Mg2GeO4 [P-3m1] by PBE (remark: doubtful) → directional harmonic mean hole mass ⟨1/mh*⟩⁻¹ 4.615 m0
LaTaO4 [Cmc21] by r2SCAN (remark: doubtful) → directional harmonic mean hole mass ⟨1/mh*⟩⁻¹ 2.570 m0
ordered MoS₀.₅Se₁.₅ [P-6m2, hexagonal], (0001) biaxial strain, ε = -1% by GFN1-xTB (tight binding) (remark: doubtful: it relaxed to a cell whose proportions differ from the given one's by over 8%) → directional harmonic mean hole mass ⟨1/mh*⟩⁻¹ 1.530 m0, strain energy 1.886 meV per atom, average in-plane stress (tensile positive) -1.619 GPa
Al₃AsSb₂ [Imm2, orthorhombic] by PBE+D3 → directional harmonic mean hole mass ⟨1/mh*⟩⁻¹ 0.175 m0
TiS₂ [I-42d, tetragonal] by AM05 (remark: doubtful) → directional harmonic mean hole mass ⟨1/mh*⟩⁻¹ 3.243 m0
Al3PAs2 [I-4m2] by PBE → directional harmonic mean hole mass ⟨1/mh*⟩⁻¹ 0.267 m0, G_VRH 42.19 GPa, E_Hill 105.9 GPa, stiffness matrix element C11 136.8 GPa, stiffness matrix element C12 27.60 GPa
NaLiI₆O₁₆ [P-4, tetragonal], external pressure of 10 GPa by PBE (remark: doubtful) → directional harmonic mean hole mass ⟨1/mh*⟩⁻¹ 1.539 m0
β-SiBr₄, external pressure of 1 GPa by r2SCAN+D3(BJ) (remark: doubtful) → directional harmonic mean hole mass ⟨1/mh*⟩⁻¹ 2.978 m0
RbLuTi₂O₆ [Amm2, orthorhombic] by PBEsol+U → directional harmonic mean hole mass ⟨1/mh*⟩⁻¹ 1.433 m0
SnPt₂S₆ [P-31m, trigonal], (0001) biaxial strain, ε = -1% by GLLB-SC → directional harmonic mean hole mass ⟨1/mh*⟩⁻¹ 0.823 m0
ordered InSe₀.₅S₀.₅ [P-6m2, hexagonal] by PBE+D3(BJ) → directional harmonic mean hole mass ⟨1/mh*⟩⁻¹ 0.178 m0, G_VRH 15.09 GPa, E_Hill 38.48 GPa, stiffness matrix element C11 68.01 GPa, stiffness matrix element C12 22.94 GPa
MgZn2O3 [Cmc21], +3% biaxial strain in the (001) plane by PBE (remark: doubtful) → directional harmonic mean hole mass ⟨1/mh*⟩⁻¹ 0.776 m0
Hf₃SnO₈ [Pmm2, orthorhombic] by PBE (remark: doubtful) → directional harmonic mean hole mass ⟨1/mh*⟩⁻¹ 1.443 m0
Mg8S4Se3Te [P3m1], +0.75% biaxial strain in the (0001) plane by PBE → directional harmonic mean hole mass ⟨1/mh*⟩⁻¹ 0.486 m0, strain energy 0.763 meV per atom, average in-plane stress (tensile positive) 0.645 GPa
TiSiO₄ [P2, monoclinic], strained +3% in shear between [100] and [001] by PBEsol (remark: doubtful) → directional harmonic mean hole mass ⟨1/mh*⟩⁻¹ 2.764 m0
ScPb₂TaO₆ [Imm2, orthorhombic], Pmm2 ordered phase, 100% dissimilar pairs by PBE → directional harmonic mean hole mass ⟨1/mh*⟩⁻¹ 0.546 m0
vacancy-ordered double perovskite Cs₂PtCl₆ by WC → directional harmonic mean hole mass ⟨1/mh*⟩⁻¹ 3.338 m0
InGa₃Se₃S [P3m1, trigonal], external pressure of 4.5 GPa by PBEsol+D3(BJ) → directional harmonic mean hole mass ⟨1/mh*⟩⁻¹ 0.213 m0
ordered Ga₀.₇₅Al₀.₂₅P [Pmm2, orthorhombic] by PBE → directional harmonic mean hole mass ⟨1/mh*⟩⁻¹ 0.237 m0
Mg₂Pb₃S₄Se [Imm2, orthorhombic], (001) biaxial strain, ε = +2% by PBEsol → directional harmonic mean hole mass ⟨1/mh*⟩⁻¹ 0.410 m0, strain energy 6.148 meV per atom, average in-plane stress (tensile positive) 2.117 GPa
AlGaB₂N₄ [Amm2, orthorhombic], uniaxial strain ∥ [001]: +2%, transverse dimensions constant by PBEsol → directional harmonic mean hole mass ⟨1/mh*⟩⁻¹ 0.616 m0, strain energy 5.012 meV per atom, stress along the uniaxial loading direction (positive for tension) 10.04 GPa
PbFCl [P6₃/mmc, hexagonal], uniaxial strain ε = +1% along [0001] by PBEsol → directional harmonic mean hole mass ⟨1/mh*⟩⁻¹ 0.811 m0, strain energy 0.072 meV per atom, stress along the uniaxial loading direction (positive for tension) 0.335 GPa
ordered Ge₀.₂₅Si₀.₇₅C [P3m1, trigonal], uniaxial strain ε = +0.75% along [0001] by PBEsol → directional harmonic mean hole mass ⟨1/mh*⟩⁻¹ 0.580 m0, strain energy 0.900 meV per atom, stress along the uniaxial loading direction (positive for tension) 3.787 GPa
Sc₃AlB₂N₆ [Cm, monoclinic] by PBE (remark: doubtful) → directional harmonic mean hole mass ⟨1/mh*⟩⁻¹ 2.525 m0
Na₂MgSe₂ [Ibam, orthorhombic], uniaxial strain ε = -2.4% along [001] by LDA (remark: doubtful) → directional harmonic mean hole mass ⟨1/mh*⟩⁻¹ 1.022 m0
SnSi₅C₆ [Cm, monoclinic], uniaxial strain ε = +0.75% along [001] by PBE → directional harmonic mean hole mass ⟨1/mh*⟩⁻¹ 0.695 m0, strain energy 0.821 meV per atom, stress along the uniaxial loading direction (positive for tension) 3.285 GPa
HfZr3S8 [I-42m] by PBEsol → directional harmonic mean hole mass ⟨1/mh*⟩⁻¹ 0.419 m0
Pb₇S₄Se₃ [R-3m, rhombohedral] by AM05 (remark: doubtful: the gap is so narrow that the bands may be inverted) → directional harmonic mean hole mass ⟨1/mh*⟩⁻¹ 0.100 m0
GeSi3O8 [C2], -1% biaxial strain in the (001) plane by LAK → directional harmonic mean hole mass ⟨1/mh*⟩⁻¹ 2.481 m0
CdGeSb₂Se₅ [P3m1, trigonal], (0001) biaxial strain, ε = -1% by rev-vdW-DF2 (remark: doubtful: the gap is so narrow that the bands may be inverted) → directional harmonic mean hole mass ⟨1/mh*⟩⁻¹ 0.385 m0
Hf₂TiS₆ [P-3m1, trigonal] by PBE+D3(BJ) (remark: doubtful: the gap is so narrow that the bands may be inverted) → directional harmonic mean hole mass ⟨1/mh*⟩⁻¹ 0.579 m0
ordered ZnS₀.₇₅Se₀.₂₅ [Pm, monoclinic] by PBEsol → directional harmonic mean hole mass ⟨1/mh*⟩⁻¹ 0.367 m0